Computed values

Crystal & Symmetry & Case & Theory & Remark & ΔE_sub [eV] \\
\hline
Y2BiO2 & I4/mmm & tantalum-for-bismuth substitution, 1 of 5 replaced & r²SCAN+SOC & - & 4.59 \\
Sc7GaN8 & C2/m & oxygen-for-nitrogen substitution (site 2 of 4), 1 of 24 replaced & PBEsol & - & -3.30 \\
HfTaN2 & P-3m1 & Ti substituting for Hf, 1 in 9 & r2SCAN & - & -0.44 \\
BaCa2Mg & P4/mmm & zinc-for-magnesium substitution, 1 of 8 replaced & WC & - & 0.03 \\
Hf2Zr3CrN6 & P-3m1 & vanadium-for-hafnium substitution, 1 of 6 replaced & r2SCAN & doubtful: two programs disagree under PBEsol & 1.14 \\
HgCdSTe & R3m & phosphorus-for-sulfur substitution, 1 of 7 replaced & PBEsol+D3(BJ) & doubtful: it includes the strain energy of another functional's geometry & 1.47 \\
In3GaSe2S2 & Pm & phosphorus-for-sulfur substitution (site 1 of 4), 1 of 8 replaced & r²SCAN+rVV10 & - & 1.95 \\
TaRuCu2 & I4/mmm & nickel-for-ruthenium substitution, 1 of 9 replaced & r2SCAN & - & 0.44 \\
NaLaS2O8 & P-1 & strontium-for-lanthanum substitution, 1 of 4 replaced & r2SCAN & - & 4.07 \\
CaCu2O3 & Pmmn & palladium-for-copper substitution, 1 of 16 replaced & PBEsol & - & 0.51 \\
Nb4Mo5 & I4/mmm & zirconium-for-niobium substitution, 1 of 12 replaced & r²SCAN+rVV10+SOC & doubtful: it includes the strain energy of another functional's geometry & 0.46 \\
Li2FeBr4 & Cmmm & chromium-for-iron substitution, 1 of 4 replaced & HSE06 & - & -0.35 \\
beta-Y2Si2O7 & C2/m & Na substituting for Y, 1 in 6 & r²SCAN-L & doubtful: it includes the strain energy of another functional's geometry & 9.32 \\
FePt2Ni & P4/mmm & copper-for-iron substitution, 1 of 8 replaced & BLYP & doubtful: it includes the strain energy of another functional's geometry & 0.25 \\
Ga4N3P & Pm & oxygen-for-nitrogen substitution (site 3 of 3), 1 of 12 replaced & HSE06 & doubtful: it includes the strain energy of another functional's geometry & -1.01 \\
LiBC4N4 & P-43m & Al substituting for B, 1 in 4 & SevenNet-0+D3(BJ) (machine-learned potential) & - & 0.93 \\